DFT results

(110)-oriented tetragonal ordered NiGa₀.₈Al₀.₂ surface in P4/mmm, d_slab = 4.1 Å / DFT (r2SCAN) / computed E_gap 0.00 eV
monoclinic InBi₃Sb₂Te₉ in Cm / SevenNet-0+D3(BJ) (machine-learned potential) / G_Hill 12.05 GPa / VRH Young's modulus 32.93 GPa / Hill-averaged Poisson ratio 0.366